crystal, system, theory, result
hydroxylated α-Al2O3(0001) (15.3 bridging OH nm⁻²), "reaction O-H* + O-Al(iBu)2* → (O)2Al(iBu)* + isobutane (later ligand exchange; following O-H* + Al(iBu)3 → O-Al(iBu)2* + isobutane; the grafted Al is bonded to one O and one OH of the surface), 1.37 nm² cell", r2SCAN+rVV10, saddle-point distance R(H···C) of the bond formed in the reaction 1.28 Å; saddle-point distance R(O···H) of the bond broken in the reaction 1.38 Å; saddle-point distance R(Al···C) of the bond broken in the reaction 2.23 Å; lower bound for the imaginary frequency ν‡ at the saddle point 790 cm⁻¹
α-cristobalite SiO2(101) surface with 4.9 single silanol groups/nm², "reaction O-Mg(C5H5)* + H2 → O-MgH* + CpH (co-reactant's ligand exchange; following O-H* + MgCp2 → O-Mg(C5H5)* + CpH; the grafted Mg is bonded to one O and one OH of the surface), 1.63 nm² cell", r2SCAN+rVV10, "saddle-point distance R(H···C) of the bond formed in the reaction 1.33 Å; saddle-point distance R(Mg···H) of the bond formed in the reaction 1.84 Å; H-H distance at the transition state (a bond that the reaction breaks) 1.16 Å; Mg-C distance at the transition state (a bond that the reaction breaks, shortest of 5) 2.35 Å; Mg-C distance at the transition state (a bond that the reaction breaks, longest of 5) 3.03 Å; lower bound for the imaginary frequency ν‡ at the saddle point 835 cm⁻¹"